First-principles data

Crystal  Symmetry  System  Theory  Remark  Result
reaction Al(Me-amd)(CH3)2* → Al(Me-amd)(CH3)* + CH3* on Cu(111)  -  Me-amd: N,N'-dimethylacetamidinate  harmonic transition-state theory on rev-vdW-DF2  this method missed its lab check on barriers  log10 of the reaction probability per collision from the gas (300 °C) -2.2
Mo(110) with no preadsorbed species  -  band of the antisymmetric C-H stretch of CH3 bonded to three Mo (the higher in wavenumber of 2 such; one mode per cell) at the reacting site after the step NMe2* → NMe* + CH3* (earlier: NMe2 is adsorbed alone), slab model with a cell area of 1.1 nm²  r²SCAN+rVV10  the product may have lower forms  mean length of the stretching bonds 1.114 Å; Cartesian force constant between the bond's two atoms (along the bond) 25.3 eV/Å²
HfO2  Pca21  interstitial O, net spin 0 μB at charge +2 and 1 μB at charge +1, in a metastable form at charge +1  r2SCAN  one charge is never the lowest (negative U); this method missed its lab check  transition level above valence band (+2/+1) 1.05 eV; transition level below conduction band (+2/+1) 3.89 eV
a Si dangling bond (backed by one Ge, one O and one Si) near the interface of HfO2/SiO2 on Si0.75Ge0.25(001) strained to Si  -  0.6 Å into the Si0.75Ge0.25 from interface 1, the upper (001) face of Si0.75Ge0.25 against SiO2, total charge 0, reaction: Si• + H2O → Si-OH + H  RPBE  one path at one site in one model; the released atom ends up bonded, not free; an end point may not be fully relaxed; the path dips below its start; the products have a lower arrangement; not checked against measurements  reaction energy (final less initial state) -0.17 eV
one N atom replacing one O atom in amorphous Ga-Zn oxide (Ga:Zn atomic ratio 1:1)  -  at the oxygen site bound to gallium at 1.85 and 1.89 Å and to zinc at 1.97 Å before defect formation  DD-PBE0  a learned potential made the glass; not checked against measurements, and a related check on crystals missed; a single hole may be bound too weakly; one site in one model; includes a lasting rearrangement of the glass  transition level below conduction band (0/-1) 2.09 eV; transition level above valence band (0/-1) 2.01 eV
OH adsorbed on α-quartz SiO2(0001) with 9.7 F per nm²  -  coverage 0.70 per nm², intact  rev-vdW-DF2//r²SCAN+rVV10  not checked against measurements  adsorption energy (negative if bound) -0.22 eV
gallium zinc oxide (amorphous, 1 Ga per 2 Zn)  -  O atom (bonded to 2 Ga and 1 Zn; 3.56 Å from the defect) at an O vacancy with one H 3.8 Å away (charge -1; as H on metal; the missing O was bonded to 2 Ga and 1 Zn; the metals nearest to the vacant site are Zn at 1.7 Å, Ga at 1.8 Å, Zn at 2.1 Å, Zn at 2.4 Å and Zn at 2.8 Å)  r2SCAN  not checked against measurements; a learned potential made the glass; metals trap two of the electrons, and in HSE06 such forms are almost never as stable as charge +1; without the cell's charged background, about 0.2 eV higher per unit of positive charge; with the core hole its sign may differ  initial-state O 1s binding-energy shift (relative to its element's mean in the defect-free film) -0.17 eV; initial-state O 1s binding-energy shift (relative to the same atom without the defect) -0.26 eV
indium zinc oxide (amorphous, 1 In per 5 Zn)  -  O atom (bonded to 1 In and 3 Zn; 2.91 Å from the defect) at interstitial H (charge +1; as a hydroxyl; nearest metals Zn at 2.4 Å, Zn at 2.5 Å, Zn at 2.5 Å, Zn at 2.6 Å and In at 2.7 Å)  r2SCAN  not checked against measurements; a learned potential made the glass; without the cell's charged background, about 0.2 eV higher per unit of positive charge; with the core hole its sign may differ  initial-state O 1s binding-energy shift (relative to its element's mean in the defect-free film) -0.30 eV; initial-state O 1s binding-energy shift (relative to the same atom without the defect) 0.09 eV
Ir(111)-(2×2) with 0.25 ML of O in fcc sites  -  N atom (bonded to O and Co, and to Ir of the surface) of intact adsorbed Co(CO)3(NO), areal coverage of 0.98 per square nanometer  RPBE ΔSCF on r²SCAN+rVV10 geometries  not checked against measurements; partly dissociated, with a bond stretched by over 18%; at best metastable, as a reacted form is lower  core-level N 1s binding-energy shift (relative to N bonded to O and Co in gaseous Co(CO)3(NO), after adding the adsorbate-free surface's work function) -2.97 eV
Si(111) capped by a monolayer of H, one on each topmost Si  -  etch step Cl2(g) → Cl (on a further Si) + Cl (on its neighbour Si), with the surface's Si-Si and Si-Si parted, and Si-H formed (the first reaction of Cl2 near the Si-Si back bond of (*Si)3SiH), in-plane supercell area: 1.15 nm2  transition-state theory on RPBE//r²SCAN+rVV10  r2SCAN+rVV10 missed its lab check on barriers; another bond may react more easily  log10 of the rate of crossing the barrier in s⁻¹ (from the gas at 1 Torr, per free site, 25 °C) -11.3; log10 of the rate of crossing the barrier in s⁻¹ (from the gas at 1 Torr, per free site, 250 °C) -5.4; log10 of the rate of crossing the barrier in s⁻¹ (from the gas at 1 Torr, per free site, 600 °C) -2.2
bare GaAs(110) following fluorine adsorption, 17.7 × 10¹⁴ cm⁻² F added  -  in-plane supercell area: 1.35 nm2  r²SCAN+rVV10  a rebuilt layer, which a real surface needn't reach  mean Bader charge before the modification (surface As bonded to 1 F of the added atoms) -0.63 e; mean Bader charge after the modification (surface As bonded to 1 F of the added atoms) 0.83 e
amorphous GeO2  -  one He atom, at one cell's bottleneck, in a ring of 8 Ge and 8 O atoms, centred 2.24 Å from the nearest atom of the undisturbed glass, closest contact He to O 2.38 Å, at the transition state  r²SCAN+rVV10  a learned potential made the glass  harmonic wavenumber of the guest with the glass held still (highest mode) 370 cm-1; harmonic wavenumber of the guest with the glass held still (2nd highest mode) 270 cm-1
wurtzite AlN  P63mc  defect pair of substitutional beryllium on the aluminum site and substitutional silicon on the aluminum site, charge +1, spin 1/2, about Cs symmetry, nucleus: Al with 4 N at 1.87 to 1.89 Å, 1.89 Å from the atom with the most spin  HSE06  the isotropic part lacks core polarization  principal ²⁷Al hyperfine value (smallest in size) -25.1 MHz; principal ²⁷Al hyperfine value (middle in size) -28.2 MHz; principal ²⁷Al hyperfine value (largest in size) -29.1 MHz
TS for inward diffusion of N at Ru(10-11)  -  N coverage 1.5 × 10¹⁴ cm⁻², lowest-energy adsorption site ↔ lowest-energy subsurface site no deeper than 2.15 Å  rev-vdW-DF2  -  height of N above the clean surface's top atoms -0.29 Å; distance from N to the nearest Ru 1.81 Å; Bader charge of N -0.89 e
InSb (F-43m) with Si on 6.25% of the Sb sites (9.0×10²⁰ cm⁻³)  -  periodic array of neutral dopants, at the undoped r2SCAN+rVV10 lattice, site symmetry -43m  r2SCAN  not checked against measurements  mean nearest-neighbor distance of Si 2.602 Å; displacement of Si from the lattice site 0.00 Å; mean nearest-neighbor distance of the replaced atom in the undoped host 2.824 Å
diamond-cubic Ge  Fd-3m  C on Ge's site next to a vacancy of Ge, at the measured lattice, charge -3, spin 1/2, about Cs symmetry, nucleus: Ge with 4 Ge at 2.44 to 2.48 Å, 3.55 Å from the atom with the most spin  HSE06  -  net spin on the atom (in its Voronoi cell) 0.040 electrons; net s spin on the atom (in its PAW sphere) 0.004 electrons; net p spin on the atom (in its PAW sphere) 0.023 electrons